Calculated properties

isolated Si adatom on the clean (010) surface of NiSi (space group Pnma, shortest axis b) / RPBE (remark: the same calculation in r2SCAN+rVV10 missed its lab check on barriers; the thin slab distorts; the surface is metastable, as it has a lower form) / hopping diffusion barrier in the easiest direction: 0.984 eV / hopping diffusion barrier in the second easiest direction: 1.218 eV
amorphous Si3N4 with 4.3 NH2 and 4.3 NH per 100 Å² of surface, reaction Mo(CO)6 → Mo(CO)5* + CO at a full inhibitor layer of butylamine (bound by BuNH2 → C4H11N*; 1.7 per nm²), less one molecule per cell,, 1.16 nm² cell, gas at 10 Pa / transition-state theory on ωB97M-V//r²SCAN+rVV10 (remark: not checked against measurements; its edge-sharing tetrahedra may be unusually reactive; one patch of a glass that a learned potential made; the slab has a lower form; with estimated vibrations) / Arrhenius activation energy of the reaction from the adsorbed state (250 °C): 1.16 eV / log10 of the rate constant of the reaction from the adsorbed state in s⁻¹ (250 °C): 1.0 / log10 of the reverse rate constant in s⁻¹ (250 °C): 6.5 / log10 of the reaction probability per collision (250 °C): -10.0
(101) face of alpha-cristobalite SiO2 carrying 4.9 hydroxyls per square nanometre as single silanols, N atom (in C2H7AlN; bonded to 2 H and Al; accepting an H bond from O) of the adsorbed product of the step O-AlEt2* + NH3 → O-AlEt(NH2)* + C2H6 (earlier: AlEt3 monomer binds at O-H and loses Et as C2H6), coverage 0.61 per nm² / PBEsol ΔSCF on r²SCAN+rVV10 geometries (remark: not checked against measurements; the product may have lower forms) / core-level N 1s binding-energy shift (relative to N bonded to 3 H in gaseous NH3): -1.59 eV
Pca2_1 ZrO2 (111) slab in vacuum (5 cation layers), polar axis c, with 1 × (O replaced by N on the positive face and H⁺ added on the negative face) per 46 Å² cell / one-shot HSE06 on r²SCAN+rVV10 orbitals and geometries (remark: not checked against measurements; sensitive to the arrangement of H; the k-mesh can miss a band edge) / ionisation energy (polarization's positive face): 7.32 eV / ionisation energy (polarization's negative face): 6.91 eV / electron affinity (polarization's positive face): 2.05 eV / electron affinity (polarization's negative face): 1.64 eV / theoretical band gap (counting any surface states): 5.3 eV
α-Al2O3 (R-3c), C on Al's site next to F on O's site, charge 0, atom: F with 3 Al at 1.84 to 2.09 Å, part of the defect / r²SCAN ΔSCF (remark: such values missed their lab check, which had only other elements) / core-level F 1s binding-energy shift (relative to F on O's site at charge +1): -0.73 eV / initial-state part of the F 1s shift (relative to F on O's site at charge +1): -0.97 eV / final-state (screening) part of the F 1s shift (relative to F on O's site at charge +1): 0.24 eV
amorphous In-Ga-Zn-O (In:Ga:Zn = 1:2:1), Ga atom (bonded to 4 O; 3.70 Å from the defect) at interstitial H (charge -1; as a hydroxyl; nearest metals Ga at 2.4 Å, Zn at 2.5 Å, Zn at 2.5 Å, In at 2.6 Å and Ga at 2.8 Å) / HSE06 on r²SCAN geometries (remark: such values missed their lab check; a learned potential made the glass; metals trap two of the electrons, and in HSE06 such forms are almost never as stable as charge +1) / quadrupole coupling C_Q of ⁷¹Ga: -16.5 MHz
amorphous InGaZnO4 generated with a cooling rate of 270 K/ps, Ga atom (bonded to 4 O; 2.38 Å from the defect) at interstitial H (charge +1; as a hydroxyl; nearest metals Ga at 2.4 Å, Zn at 2.4 Å, Zn at 2.6 Å, Zn at 2.9 Å and Zn at 3.2 Å) / LAK on r²SCAN geometries (remark: such values missed their lab check; a learned potential made the glass) / quadrupole coupling C_Q of ⁷¹Ga: 33.9 MHz
adsorbed CHC on the Ru/Si-terminated (110) surface of CsCl-type RuSi, 0.97 nm² cell / rev-vdW-DF2 (remark: not checked against measurements) / mean formation energy per adsorbate (1.0 per nm², against CH4(g) and H2(g)): 3.24 eV / mean formation energy per adsorbate (2.1 per nm², against CH4(g) and H2(g)): 3.18 eV / mean formation energy per adsorbate (4.1 per nm², against CH4(g) and H2(g)): 3.17 eV / mean formation energy per adsorbate (5.1 per nm², against CH4(g) and H2(g)): 3.33 eV / mean formation energy per adsorbate (6.2 per nm², against CH4(g) and H2(g)): 3.52 eV / mean formation energy per adsorbate (7.2 per nm², against CH4(g) and H2(g)): 3.65 eV